Q: What does DFT (r2SCAN) give for orthorhombic ZnZr2C [No. 63]?
A: The enthalpy of formation is -0.69 eV atom⁻¹.

Task: estimate the DFT (r2SCAN) result for orthorhombic CuHfBaAs3 [No. 63].
Answer: enthalpy of formation -0.88 eV atom⁻¹

Task: estimate the r2SCAN+U+rVV10 result for monoclinic TiCrTlCl6 [No. 15].
Answer: enthalpy of formation -1.54 eV atom⁻¹

Task: estimate the DFT (r2SCAN) result for Mg5Pd [P-62m].
Answer: enthalpy of formation -0.23 eV atom⁻¹

Task: estimate the DFT (r2SCAN) result for hexagonal Ga3Ni2La [No. 191].
Answer: enthalpy of formation -0.57 eV atom⁻¹

Task: estimate the r2SCAN+rVV10 result for trigonal SnInRbCl6 [No. 149].
Answer: enthalpy of formation -1.55 eV atom⁻¹

Q: What does DFT (r2SCAN) give for monoclinic Au3Pd4Ta [No. 12]?
A: The enthalpy of formation is -0.28 eV atom⁻¹.

Q: What does DFT (r2SCAN) give for tetragonal ordered YIn0.5Al0.5 [No. 123]?
A: The enthalpy of formation is -0.50 eV atom⁻¹.

Q: What does DFT (r2SCAN) give for tetragonal Sn8AlLa2 [No. 123]?
A: The enthalpy of formation is -0.31 eV atom⁻¹.

Q: What does r2SCAN+rVV10 give for C12H18O5 [P-1]?
A: The enthalpy of formation is -0.28 eV atom⁻¹.

Q: What does DFT (r2SCAN) give for orthorhombic AuCs3Ge4 [No. 59]?
A: The enthalpy of formation is -0.34 eV atom⁻¹.

Q: What does DFT (r2SCAN) give for cubic GaPtRuFe [No. 216]?
A: The enthalpy of formation is -0.39 eV atom⁻¹.

Task: estimate the DFT (r2SCAN) result for tetragonal AlNb4B [No. 124].
Answer: enthalpy of formation -0.41 eV atom⁻¹

Q: What does r2SCAN+rVV10 give for tetragonal TlRb3I4 [No. 139]?
A: The enthalpy of formation is -1.46 eV atom⁻¹.

Q: What does r2SCAN+U give for orthorhombic Mn5Ba5O14 [No. 40]?
A: The enthalpy of formation is -2.56 eV atom⁻¹.

Task: estimate the DFT (r2SCAN) result for orthorhombic GaZn5Ir6 [No. 71].
Answer: enthalpy of formation -0.26 eV atom⁻¹